Crystal & System & Functional & Mean Zr-N bond length [Å] & Shortest intermolecular C-H contact [Å] & Shortest intermolecular H-H contact [Å] & Shortest intermolecular N-H contact [Å] \\
\hline
solid Zr(C6H7N2)2(NMe2)2 (C6H7N2 has SMILES CN=c1cccc[n-]1) & molecular crystal, space group Fdd2, 2 formula units per primitive cell, hypothetical packing copied from the Ti analogue & rev-vdW-DF2 & 2.225 & 2.69 & 2.16 & 2.83 \\